Calculated properties

Task: estimate the r2SCAN+rVV10 result for a ferroelectric o-phase (Pca21) Hf0.5Zr0.5O2 (001) layer between two grounded W (110) contacts (8 cation planes thick, ordered alloy, bcc W strained to fit the film, abrupt single-domain model, polarization counted from cubic fluorite, with Nb in place of the metal of the electrode's first plane at its top interface, polarized away from the top interface, planes counted from the interface that the polarization points away from) (remark: not checked against measurements).
Answer: out-of-plane polar offset Δz(cation–anion) at cation plane 2 0.31 Å, out-of-plane polar offset Δz(cation–anion) at cation plane 3 0.32 Å, out-of-plane polar offset Δz(cation–anion) at cation plane 4 0.33 Å, out-of-plane polar offset Δz(cation–anion) at cation plane 5 0.33 Å, out-of-plane polar offset Δz(cation–anion) at cation plane 6 0.33 Å and out-of-plane polar offset Δz(cation–anion) at cation plane 7 0.33 Å

Task: estimate the r2SCAN+rVV10 result for a shorted FeCAP made of (001)-oriented Pca21 Hf0.5Zr0.5O2 and (100)-oriented, oxygen-terminated IrO2 electrodes (10 cation planes thick, ordered alloy, rutile IrO2 strained to fit the film, abrupt single-domain model, polarization counted from cubic fluorite, planes counted from the interface that the polarization points away from) (remark: not checked against measurements; the film became distorted at an interface).
Answer: out-of-plane polar offset Δz(cation–anion) at cation plane 2 0.13 Å, out-of-plane polar offset Δz(cation–anion) at cation plane 3 0.20 Å, out-of-plane polar offset Δz(cation–anion) at cation plane 4 0.21 Å, out-of-plane polar offset Δz(cation–anion) at cation plane 5 0.21 Å, out-of-plane polar offset Δz(cation–anion) at cation plane 6 0.21 Å and out-of-plane polar offset Δz(cation–anion) at cation plane 7 0.21 Å